| Compound | Space group | System | Method | avg. NN distance r_NN [Å] | Extent of the slab's atomic coordinates along the surface normal [Å] | Shortest interatomic distance [Å] |
|---|---|---|---|---|---|---|
| (110)-oriented orthorhombic ScHfGe4 surface | Amm2, #38 | 8.0 Å slab | r2SCAN | 2.613 | 6.939 | 2.469 |